{"compound": "single bismuth adatom at the B-type step edge, with its triangular microfacet, on zinc (0001)", "method": "transition-state theory on RPBE with r2SCAN+rVV10's prefactor", "remark": "the same calculation in r2SCAN+rVV10 missed its lab check on barriers; the adatom is metastable, as it's lower once it enters or rearranges the surface", "Γ_hop per path for step descent at 25 °C [s⁻¹]": 420, "Γ_hop per path for step descent at 100 °C [s⁻¹]": 36000, "Γ_hop per path for step descent at 250 °C [s⁻¹]": 5.8e+06, "Γ_hop per path for step descent at 400 °C [s⁻¹]": 9.8e+07}
{"compound": "H-covered Ge(110)", "system": "reaction Ga(CH3)3(g) + H* → Ga(CH3)2* + CH4(g) (exchange with a surface group; the two bonds swap partners) at a surface Ge atom, 1.36 nm² cell", "method": "r2SCAN+rVV10", "d(Ga-Ge) of the new bond, product [Å]": 2.45}
{"compound": "one F atom on free-standing bicrystalline graphene with a 21.8° misorientation (pentagon-heptagon tilt boundary)", "method": "r2SCAN+rVV10", "remark": "barely checked against measurements", "binding energy E_b at the lowest-energy site (with respect to the isolated atom, positive for binding) [eV]": 2.11, "deepest-site energy referenced to half the gas-phase F2 energy, negative if favorable [eV]": -1.27, "energy of the most stable site referenced to the pristine-sheet adatom [eV]": -0.59}
{"compound": "amorphous In-Zn oxide (In:Zn = 1:5)", "system": "Zn atom (with a share of the trapped electrons; neighbours O at 1.92 and 1.98 Å; nearest metal Zn at 2.49 Å; 3.0 Å from the defect) at interstitial H (charge -1; as a hydroxyl; nearest metals Zn at 2.4 Å, Zn at 2.4 Å, Zn at 2.4 Å, Zn at 2.6 Å and Zn at 2.7 Å)", "method": "r2SCAN meta-GGA", "remark": "such values missed their lab check; a learned potential made the glass; metals trap two of the electrons, and in HSE06 such forms are almost never as stable as charge +1; includes a lasting rearrangement of the glass", "⁶⁷Zn NQCC (C_Q) [MHz]": 44.4, "asymmetry η_Q of the quadrupole coupling tensor": 0.63}
{"compound": "4H-silicon carbide", "system": "Ti–Cl defect pair (Ti_Si–Cl_C), 4H polytype, charge -1, spin 1, on the quasi-cubic site of C and the quasi-cubic site of Si, about Cs symmetry, nucleus: Si with 4 C at 1.81 to 1.91 Å, 3.17 Å from the atom with the most spin, mean of 2 alike", "method": "r2SCAN on HSE06 geometries", "local spin population from Voronoi analysis [electrons]": 0.013}
{"compound": "diamond cubic silicon", "system": "S–Au defect pair (S_Si–Au_Si), charge +1, spin 1, about C3v symmetry, nucleus: S with 3 Si at 2.32 Å and 1 Au at 2.71 Å, part of the defect, 2.71 Å from the atom with the most spin", "method": "DD-PBE0 on HSE06 geometries", "remark": "the ground state is unsure", "³³S nuclear quadrupole coupling constant [MHz]": 19.4, "local spin population from Voronoi analysis [electrons]": 0.021}
{"compound": "Si2H6 adsorbed on (CH3)3CN-precovered Mo(321) with 3.0 (CH3)3CN per nm²", "system": "lateral cell area: 1.67 nm²", "method": "rev-vdW-DF2", "remark": "this method missed its lab check on clean surfaces; an adsorbed state may be short-lived; only a state on top of the layer, and a chemisorbed one may have been missed; it may split as it lands; the layer has a lower arrangement that the search missed", "chemisorption or physisorption energy (negative if bound) [eV]": -0.36}
{"compound": "amorphous indium zinc oxide with an atomic In:Zn ratio of 2:1", "system": "In atom (bonded to 6 O at 2.09 to 2.33 Å), non-defective cell, melt-quench realization 3", "method": "HSE06 on r2SCAN geometries", "remark": "such values missed their lab check, which had only other elements; a learned potential made the glass", "¹¹⁵In nuclear quadrupole coupling constant (C_Q) [MHz]": 187}
{"compound": "amorphous CaMgSi2O6 with one added Ru atom", "system": "q = +2, midgap Fermi level, mean over the most stable site in each supercell", "method": "HSE06 on r2SCAN geometries", "remark": "not checked against measurements; a learned potential made the glass", "dissolution energy with respect to a free Ru atom [eV]": -3.19}
{"compound": "aqueous cleavage of the Si-Si bond of SiH(OH)-SiH2 in the ring SiH(OH)(SiH2)5 (a cluster model of amorphous silicon) by water", "system": "pure water, 3 explicit water molecules added, direct reaction, no adduct formed", "method": "ωB97M-V/C-PCM//B3LYP-D4", "remark": "this method missed its lab check", "ΔG‡(25 °C, largest rise from reactants or any earlier minimum) [kJ mol⁻¹]": 101.7, "log10 of the Eyring rate constant per bond (s⁻¹) in pure water at 25 °C": -5.0}
{"compound": "2H-aluminum nitride", "system": "Si–Be defect pair (Si_Al–Be_Al), defect charge +1, Cs point symmetry", "method": "r2SCAN meta-GGA", "average distance between the defect Be atom and 2 neighboring N atoms [Å]": 1.703, "average distance between the defect Si atom and 4 neighboring N atoms [Å]": 1.779, "total spin magnetic moment [μB]": 1}
{"compound": "a free-standing (0001) film of 7 cation layers cut from wurtzite (P63mc) ZnO", "system": "2×2 cell, with 2 × (OH⁻ added on the positive face and H⁺ added on the negative face), doped with 1 Ga for Zn and 1 N for O per 36 Å² cell, dopants in the outermost cation layer at the polarization's negative face", "method": "r2SCAN on r2SCAN+rVV10 geometries", "remark": "the same calculation in r2SCAN+rVV10 missed its lab check", "segregation energy of gallium relative to the middle of the film, negative if favourable [eV per Ga]": -1.285}
{"compound": "aqueous Ti-O scission with F⁻ as the etching species (Ti(OH)3-OTi(OH)3 cluster for TiO2)", "system": "explicit solvation by 3 further H2O, 1 mol dm⁻³ etchant, mechanism in which the metal first coordinates the new ligand", "method": "r2SCAN-D4/SMD//B3LYP-D4", "remark": "this method missed its lab check; the change with temperature is unreliable; the metal has fewer neighbors than in many solids, so may react far more easily than its film; the metal may hold too few waters; ωB97M-V's barriers on metals are below measured ones; forms with a further bridge, which can be much lower, were left out", "log10 of the reaction rate per bond in 1/s from the Eyring equation at 80 °C with 1 M etchant": 5.6}
{"compound": "m-zirconia", "system": "Ca–C defect pair (Ca_Zr–C_O), charge +4, at a 3-fold site of O, C1 symmetry, atom: the defect's C, with 3 O and 3 Zr as neighbours", "method": "r2SCAN meta-GGA", "largest eigenvalue of the on-site force-constant matrix (all other atoms held fixed) [eV/Å²]": 77.9, "on-site IFC (intermediate axis, other atoms fixed) [eV/Å²]": 69.3, "on-site IFC (softest axis, other atoms fixed) [eV/Å²]": 23.7}
{"compound": "Ga-substituted polar orthorhombic ZrO2 with Ga on 6.25% of cation sites and 1.56% of the O sites vacant to compensate it", "system": "Zr30Ga2O63 SQS supercell, one configuration, matched to the polar phase's (001) plane at 0% biaxial strain, own lowest-energy orientation", "method": "r2SCAN meta-GGA", "remark": "not checked against measurements", "energy relative to the polar orthorhombic Pca2_1 film [meV per formula unit]": 0.0}
{"compound": "the reaction cyclo[C(CHC)CH(O)CHCCH]* → CHCCHCH(O)CCHC* on Rh(100)", "method": "RPBE//rev-vdW-DF2", "remark": "not checked against measurements", "energy change of the surface reaction, each species adsorbed on its own [eV]": -0.61}
{"compound": "gaseous LuMe2", "system": "name: dimethyllutetium", "method": "G0W0@ωB97X-D3(BJ)//ωB97X-D3(BJ)", "remark": "not checked against measurements", "binding energy of occupied level 7, counted from the highest, with levels of like energy grouped [eV]": 13.3, "binding energy of occupied level 8, counted from the highest, with levels of like energy grouped [eV]": 15.8, "binding energy of occupied level 9, counted from the highest, with levels of like energy grouped [eV]": 16.0, "binding energy of occupied level 10, counted from the highest, with levels of like energy grouped [eV]": 21.0, "binding energy of occupied level 11, counted from the highest, with levels of like energy grouped [eV]": 35.7, "binding energy of occupied level 12, counted from the highest, with levels of like energy grouped [eV]": 36.2}
{"compound": "second intermediate in the aqueous cleavage of the Ge-Ge bond of Ge(GeH3)(OH)2-GeH3 (a cluster model of germanium) by F⁻", "system": "no further explicit waters, etchant at 1 mol/L, associative path; at this point: with the bond broken and a new group on the center", "method": "ωB97M-V/SMD//B3LYP-D4", "IAO charge on the central Ge atom [e]": 1.39, "IAO charge q(Ge) of the leaving atom [e]": -0.41, "WBI(Ge–F, new bond)": 0.57}
{"compound": "hydroxylated h-La2O3(0001) with 10.0 OH/nm²", "system": "reaction O-Zr(NEtMe)3* + H2O → O-Zr(NEtMe)2(OH)* + HNEtMe (co-reactant's ligand exchange; following O-H* + Zr(NEtMe)4 → O-Zr(NEtMe)3* + HNEtMe; the grafted Zr is bonded to one O and one OH of the surface), lateral cell area of 1.20 nm²", "method": "r2SCAN+rVV10", "remark": "the saddle covers only a later part of the step", "lower bound on the imaginary frequency of the transition state [1/cm]": 80}
{"compound": "Re on Mo's site beside O on Te's site in free-standing monolayer 2H-MoTe2", "method": "r2SCAN+rVV10", "remark": "such values missed their lab check", "transition level ε(1+/0) measured from the VBM [eV]": 0.50, "transition level ε(1+/0) measured down from the CBM [eV]": 0.67, "CTL (+1/0) w.r.t. vacuum [eV]": -4.57, "transition level ε(0/1−) measured from the VBM [eV]": 1.27, "transition level ε(0/1−) measured down from the CBM [eV]": -0.10, "CTL (0/-1) w.r.t. vacuum [eV]": -3.80}
{"compound": "bare wurtzite ZnO(10-10)", "system": "surface Zn atom (bonded to 2 O, and to 2 F of the adsorbate; 0.2 Å above the adsorbate-free surface's top heavy atom) beside intact adsorbed MoF6, coverage 0.75 per nm²", "method": "r2SCAN+rVV10", "remark": "at best metastable, as a reacted form is lower; a bond of the surface opens", "d_Zn-O [Å]": 1.96, "bond length between surface Zn and adsorbate F [Å]": 2.09}
{"compound": "the reaction HCOOH* → HCOO* + H* on Ir(111) precovered with 3.9 CO per nm²", "system": "1.03 nm² cell", "method": "optB88-vdW//rev-vdW-DF2", "remark": "the same calculation in rev-vdW-DF2 missed its lab check on clean surfaces' barriers", "E_a from the adsorbed reactant [eV]": 0.47, "reverse barrier referenced to the products adsorbed separately [eV]": 0.90, "transition-state destabilization relative to the clean surface, both energies referenced to the gas (positive = less stable) [eV]": 0.15}
{"compound": "Sc-doped tetragonal (P42/nmc) HfO2 with Sc on 6.25% of cation sites and compensating vacancies on 1.56% of O sites", "system": "Hf30Sc2O63 SQS supercell, one configuration, matched to the polar phase's (111) plane at +2% biaxial strain, own lowest-energy orientation", "method": "HSE06 on r2SCAN+rVV10 geometries", "remark": "not checked against measurements; the tetragonal cell is distorted, and is tetragonal only on average", "HOMO offset relative to the polar Pca2_1 film, with levels aligned at the anions [eV]": -0.02, "CBM relative to the polar Pca21 film's CBM, anion-aligned [eV]": 0.51}
{"compound": "gas-phase oxidative addition Pt(CH3)2(cod) + CH3CH2I → Pt(C2H5)(CH3)2(cod)I", "system": "cod: 1,5-cyclooctadiene", "method": "ωB97X-D3(BJ)", "Pt Hirshfeld charge (product) [e]": 0.47}